First-principles data

Crystal; Symmetry; Functional; Remark; Shortest I-Nb interatomic distance [angstrom]; Closest Nb–Nb separation [angstrom]
NbI3; P63/mcm; rev-vdW-DF2; "has imaginary modes; open d shells are described poorly without a U"; 2.842; 3.135